Computed values

Task: estimate the DFT (PBEsol) result for KZrAsO5 in C2/c.
Answer: electron band mass 0.58 m₀

Task: estimate the HSE06+D3(BJ) result for ScSbSeTe2 in C2/m, #12.
Answer: electron band mass 0.46 m₀